DFT results

We ran DFT-PBEsol on GeSi2N4 [P21/m] and found that its theoretical energy band gap is 3.65 eV.